Calculated properties

monoclinic hafnium oxide, Ti at an interstitial site, charge -1, spin 1/2, about C1 symmetry, nucleus: O with 4 Hf at 2.10 to 2.25 Å, 3.24 Å from the atom with the most spin by HSE06 hybrid DFT -> ¹⁷O isotropic hyperfine coupling constant -16.4 MHz, anisotropic part b of the ¹⁷O hyperfine interaction (A∥ = a_iso + 2b) -3.58 MHz, electric quadrupole interaction constant eQV_zz/h of O-17 -0.97 MHz, EFG asymmetry parameter η 0.12, Voronoi spin population of the atom 0.051 electrons, s-orbital spin population in the atom's PAW sphere 0.002 electrons
alpha-Al2O3 (space group R-3c), As on Al's site, charge +1, spin 1/2, about C3 symmetry, nucleus: O with 4 Al at 1.86 to 1.98 Å, 4.17 Å from the atom with the most spin, mean of 3 alike by PBEsol on HSE06 geometries (remark: this charge is never the stable one) -> ¹⁷O isotropic hyperfine coupling constant -4.72 MHz, anisotropic part b of the ¹⁷O hyperfine interaction (A∥ = a_iso + 2b) -1.22 MHz, electric quadrupole interaction constant eQV_zz/h of O-17 2.10 MHz, Voronoi spin population of the atom 0.008 electrons
alpha-quartz SiO2 (space group P3221), vacancy of O next to a vacancy of Si, charge +1, spin 1/2, about C1 symmetry, nucleus: O with 1 O at 1.32 Å and 1 Si at 1.90 Å, part of the defect and with the most spin by HSE06 hybrid DFT (remark: this charge is never the stable one) -> ¹⁷O isotropic hyperfine coupling constant -54.2 MHz, anisotropic part b of the ¹⁷O hyperfine interaction (A∥ = a_iso + 2b) -89.0 MHz, electric quadrupole interaction constant eQV_zz/h of O-17 -13.8 MHz, EFG asymmetry parameter η 0.85, Voronoi spin population of the atom 0.495 electrons, s-orbital spin population in the atom's PAW sphere 0.010 electrons